First-principles data

compound; symmetry; system; theory; angle of the motion from the c axis (for the defect's S) [degrees]
wurtzite gallium(III) nitride; P6_3mc, No. 186; complex of a missing Ga atom and a S atom occupying a N lattice site, charge -2, Cs symmetry, local vibrational mode: the 3rd highest of 4, in a phonon gap; r²SCAN; 90